compound, symmetry, system, theory, remark, surface formation energy [J/m²], measured
ZnSnAs₂(103) slab, #112, -, r2SCAN+rVV10, -, 0.88, -
CeBi₆O₁₂(10-1) slab, #1, -, r²SCAN, -, 0.49, -
kesterite Ag₂FeSnS₄(213) slab, -, -, r²SCAN, may be polar, 0.42, -
BeSi₂S(10-17) slab, #160, -, r²SCAN, may be polar, 1.09, -
MgTe₂(001) slab, #58, -, r²SCAN, -, 0.33, -
SnGeSe₂(10-14) slab, #160, -, r²SCAN, -, 0.24, -
Ti₄GeB₄N(0001) slab, #160, -, r²SCAN, -, 2.53, -
Suzuki-type Li₆MgBr₈(210) slab, #225, -, r²SCAN, -, 0.25, -
BiGaSe2, R-3m, (10-11) surface, r2SCAN+rVV10, perhaps lowered by a distortion, 0.36, -
sinoite (Si₂ON₂), -, (010) surface plane, r²SCAN, -, 2.27, -
Ag₃Au₃In(10-11) slab, #146, -, r²SCAN, -, 0.94, -
6H-SiC, P63mc, (10-10) surface, r²SCAN, -, 3.59, "SiC (hexagonal, P63mc): mean surface energy 3 J/m²"
ZnSb2, P41212, (111) surface, r²SCAN, -, 0.45, -
Pd3CuZn5, I4mm, (109) surface, r²SCAN, -, 1.33, -
nine-layer rhombohedral BaRuO₃(02-21) slab, -, -, r²SCAN, -, 1.01, -
Si₂B(001) slab, #141, -, r²SCAN, -, 1.02, -
TiRe4N3, P63/mmc, (0001) surface, r²SCAN, -, 1.43, -
CdI(0001) slab, #166, -, r2SCAN+rVV10, -, 0.10, -
Sc₃InO₂(011) slab, #59, -, r²SCAN, perhaps lowered by a distortion, 1.21, -
Ca4Tm2Pb2CO, P4/mmm, (100) surface, r²SCAN, -, 1.11, -
LiLa₃Y₃Al₃Se₁₄(010) slab, #1, -, r2SCAN+rVV10, -, 0.78, -
NaSiN, R3m, (0001) surface, r2SCAN+rVV10, may be polar, 0.99, -
MgCdCl4, R-3m, (0001) surface, r2SCAN+rVV10, -, 0.10, -
Rh₄Be₃Al(310) slab, #229, -, r²SCAN, -, 2.49, -